First-principles data

Formula; Symmetry; System; Method; Remark; Result
a 3-layer stack of H-MoTe2 in AbA BcB CbC stacking; -; sites lettered from the bottom, anions in capitals; rev-vdW-DF2; not checked against measurements; "interlayer spacing between layers 1 and 2 from the bottom (nearest atomic planes) 3.442 Å; interlayer spacing between layers 2 and 3 from the bottom (nearest atomic planes) 3.403 Å"
C; Fd-3m; Fe on C's site, neutral; DFT-r2SCAN; -; "Fe–C distance to the 4 nearest C neighbors 1.74 Å; spring constant along the Fe–C axis for each of the 4 nearest C atoms 28.1 eV/Å²"
H2O on an otherwise clean Mo(110) surface; -; molecularly adsorbed at 0.89 per nm²; r²SCAN+rVV10; at best metastable, as a reacted form is lower in r2SCAN+rVV10; "adsorbate net charge from Bader analysis -0.01 e; work function change upon adsorption -0.51 eV"
N on O's site in amorphous InGaZnO4; -; at an O site originally bonded to Zn at 1.96 Å, In at 2.03 Å, In at 2.08 Å; DD-PBE0; "a learned potential made the glass; not checked against measurements, and a related check on crystals missed; one site in one model"; "reaction energy for filling the oxygen vacancy with ½N2 (charge state 0 → -1, Fermi level at the CBM, negative if favorable) 0.79 eV; reaction energy for filling the oxygen vacancy with ½N2 (charge state +2 → -1, Fermi level at the CBM, negative if favorable) -0.17 eV"
bare Ru(0001); -; "surface Ru atom (bonded to 9 Ru, and to N and Si of the adsorbate; level with the adsorbate-free surface's top heavy atom) beside reacted SiH3(NEt2) (split into C4H10NSi (on Ru) and 3 × H (on Ru)), coverage 0.99 per nm²"; r²SCAN on r²SCAN+rVV10 geometries; other products may be lower; "Bader charge on Ru in the ground state 0.14 e; Bader charge on Ru in the core-hole state, including the charge of the hole -0.16 e"
In-Ga-Zn oxide (amorphous, 3:1:2 metal atomic ratio); -; "Zn atom (bonded to 4 O; 3.53 Å from the defect) at an O vacancy (charge 0; the missing O was bonded to 1 In, 1 Ga and 2 Zn; nearest metals Ga at 1.7 Å, In at 1.9 Å, Zn at 2.4 Å, Zn at 2.9 Å and Zn at 2.9 Å)"; DFT-r2SCAN; "such values missed their lab check; a learned potential made the glass; includes a lasting rearrangement of the glass"; "⁶⁷Zn C_Q 12.4 MHz; asymmetry η_Q of the quadrupole coupling tensor 0.63"
O_i defect in amorphous In-Ga-Zn oxide, cation ratio In:Ga:Zn = 1:3:2; -; charge 0, as a peroxide ion, with O bonded to Ga at 1.96 Å, Zn at 2.13 Å, and O bonded to Ga at 1.94 Å, Ga at 2.19 Å; DFT-r2SCAN; a learned potential made the glass; "internuclear separation of the bonded O–O pair 1.480 Å; maximum harmonic wavenumber ν̃_max of the defect atoms, host held fixed 887 cm⁻¹; mean Bader atomic charge Q_B of the specified O atoms -0.71 e"
BHOC(CH3)(CHC(CH3)(O))* → BH* + acac* on Rh(211); -; acac: acetylacetonate; RPBE//rev-vdW-DF2; "not checked against measurements; a bond is so stretched that an adsorbate may be little more than its pieces"; energy change of the surface reaction, each species adsorbed on its own -0.37 eV
[Fe(C3H4N2)2(H2O)4]³⁺ dissolved in water; -; "octahedral, sextet, ligand bound by 2 ring N, protonated at ring N ×2; ligand, in any protonation state: imidazole"; ωB97M-V/SMD//B3LYP-D4 with no outer waters; -; "intrinsic atomic orbital (IAO) charge of the Fe atom 1.96 e; mean intrinsic atomic orbital charge per imidazole ligand 0.24 e; average IAO charge per water ligand 0.14 e; IAO partial charge of the most positively charged hydrogen atom 0.455 e; spin population at the Fe center 4.38"
gas-phase dissociative ionization e⁻ + GaMe2(SMe) → GaMe2 + SMe⁺ + 2 e⁻; -; -; CCSD(T)//ωB97X-D3(BJ); not checked against measurements; thermochemical onset at 0 K 12.87 eV
Ir; Fm-3m; suspended (111)-oriented film, 3.11 nm in thickness,, slab of 14 atomic layers, ordered O adlayer (7.8 atoms/nm²) on the top surface, 300 K, transport along [10-1], projected onto atomic spheres; DFT-r2SCAN; -; "proportion of the total ballistic conductance G_bal in the oxygen adlayer 0.5 %; proportion of the total ballistic conductance G_bal in atomic plane 1, counting from the top 6.6 %; proportion of the total ballistic conductance G_bal in atomic plane 2, counting from the top 7.0 %; proportion of the total ballistic conductance G_bal in atomic plane 3, counting from the top 6.4 %; proportion of the total ballistic conductance G_bal in atomic plane 4, counting from the top 6.7 %; proportion of the total ballistic conductance G_bal in atomic plane 5, counting from the top 7.1 %"
F on N's site in free-standing monolayer h-BN; -; -; DFT-HSE06; "the conduction band edge is a weakly bound state; such values missed their lab check"; "(2+/+) thermodynamic transition level below the conduction band edge 5.71 eV; (+/0) thermodynamic transition level below the conduction band edge 5.70 eV; (0/-) thermodynamic transition level below the conduction band edge 0.20 eV"
reaction of H3O⁺(aq) with the GeO2 model cluster GeCl3-OGeH3 that hydrolyzes the Ge–O bond; -; explicit solvation by 3 further H2O, 1 mol dm⁻³ etchant, by an associative mechanism; LC-ωPBE-D3(BJ)/SMD//B3LYP-D4; this method missed its lab check; relative free energy of the product complex (PC) at 25 °C, with the sum of the isolated reactants set to zero 41.5 kJ/mol
reaction Ti(CH3)* + H* → Ti* + CH4* on Si-terminated C49-TiSi2(021) (axes a < c < b); -; -; r²SCAN+rVV10//rev-vdW-DF2; this method puts whole depositions too far uphill; energy change of the surface reaction, each species adsorbed on its own 0.33 eV
non-crystalline In-Ga oxide of metal composition In:Ga = 3:1; -; "O atom (bonded to 2 In and 1 Ga; 3.88 Å from the defect) at an O vacancy (charge +2; the missing O was bonded to 2 In and 1 Ga; nearest metals In at 2.4 Å, In at 2.5 Å, Ga at 3.0 Å, In at 3.2 Å and Ga at 3.4 Å)"; DFT-r2SCAN; "such values missed their lab check; a learned potential made the glass"; "¹⁷O C_Q 4.64 MHz; asymmetry η_Q of the quadrupole coupling tensor 0.76"
HCl-treated bixbyite Y2O3(111) (bare before treatment, 0.5 HCl/nm² adsorbed); -; in-plane supercell area: 1.94 nm2; rev-vdW-DF2//r²SCAN+rVV10; -; change in vacuum level on surface modification, aligned to the potential in the slab interior 0.04 eV
Mg+Ti co-substituted rocksalt GaN (cation-site fractions: 25% Mg, 25% Ti); -; no applied stress, one SQS realization with cell contents Ga24Mg12Ti12N48; r²SCAN+rVV10; -; "effective coordination number around Ga 5.9; average length of bonds to Ga 2.109 Å; effective coordination number around Ti 5.7; average length of bonds to Ti 2.069 Å; effective coordination number around Mg 6.0; average length of bonds to Mg 2.176 Å"
Al-doped monoclinic ZrO2 (P21/c) with Al on 6.25% of cation sites and charge-compensating vacancies on 1.56% of O sites; -; no applied stress, one SQS realization with cell contents Zr30Al2O63; DFT-PBEsol; not checked against measurements; average high-frequency dielectric constant ε_∞ 5.16
Mo/N-terminated β-Mo2N(001) with adsorbed MoO(OH)Cl; -; -; rev-vdW-DF2; -; "q_ads (Bader) -1.12 e; ΔΦ upon adsorption (1 adsorbate per 1.08 nm²) 0.29 eV; top harmonic vibrational frequency of the adsorbed species 3624 cm⁻¹"
amorphous Si3N4 film surface with NH2 and NH site densities of 4.3 and 4.3 nm⁻², respectively; -; "reaction Mo(CO)6 → Mo(CO)5* + CO at a full inhibitor layer of methanesulfonic acid (bound by MeSO3H + NH2* → CH3SO3* + NH3; 3.4 per nm²), less one molecule per cell,, cell footprint 1.16 nm², gas pressure set to 10 Pa"; transition-state theory on ωB97M-V//r²SCAN+rVV10; "not checked against measurements; its edge-sharing tetrahedra may be unusually reactive; one patch of a glass that a learned potential made; the slab has a lower form; with estimated vibrations"; "activation energy for reaction out of the adsorbed state from the Arrhenius equation at 250 °C 1.43 eV; decadic logarithm of the rate coefficient in s⁻¹ for reaction out of the adsorbed state at 250 °C -1.8; log10 of the backward rate constant (s⁻¹) at 250 °C 6.4; log10 of the reactive sticking coefficient at 250 °C -12.0"
tetragonal PbTiO3; -; Mo substituting for Pb; DFT-r2SCAN; -; "nearest-neighbor Mo-O distance (charge state +4) 1.67 Å; off-centre displacement of the Mo atom at charge +4 0.88 Å; nearest-neighbor Mo-O distance (charge state +3) 1.67 Å; off-centre displacement of the Mo atom at charge +3 0.79 Å; nearest-neighbor Mo-O distance (charge state +2) 1.97 Å; off-centre displacement of the Mo atom at charge +2 0.57 Å"
adlayer of IrCp on Si-terminated IrSi(011) (axes b < a < c); -; periodic surface cell of 1.57 square nanometres; RPBE//rev-vdW-DF2; not checked against measurements; "ΔE_f per adsorbate at 0.6 nm^-2 vs. Ir(s), CH4(g), H2(g), mean 5.71 eV; ΔE_f per adsorbate at 1.3 nm^-2 vs. Ir(s), CH4(g), H2(g), mean 5.76 eV; ΔE_f per adsorbate at 1.9 nm^-2 vs. Ir(s), CH4(g), H2(g), mean 5.78 eV; ΔE_f per adsorbate at 2.5 nm^-2 vs. Ir(s), CH4(g), H2(g), mean 5.82 eV; ΔE_f per adsorbate at 3.2 nm^-2 vs. Ir(s), CH4(g), H2(g), mean 6.43 eV; ΔE_f per adsorbate at 3.8 nm^-2 vs. Ir(s), CH4(g), H2(g), mean 6.96 eV"
wurtzite Al0.67Sc0.33N(0001) film sandwiched between Ti-terminated TiN(111) electrodes under short-circuit conditions; -; 8 cation planes thick, ordered alloy with zigzag chains of the rarer cation, rock-salt TiN strained to fit the film, abrupt single-domain model, with 2/3 N added for each outermost cation at its top interface, at the bottom electrode; LDA on r²SCAN+rVV10 geometries; "the same calculation in r2SCAN+rVV10 missed its lab check; the electrode is strained by up to 5.6%; an electrode reconstructed; includes any change in the interface's bonding"; change in electron Schottky barrier height on polarization reversal (P away from minus toward the electrode) -0.92 eV
ZB AlN with O at 6.25% of the anion sites and charge-balancing vacancies at 2.08% of the cation sites; -; unstrained Al47N45O3 supercell; HSE06 on r²SCAN+rVV10 geometries; this method missed its lab check; computed band gap E_g (counting any defect levels) 3.47 eV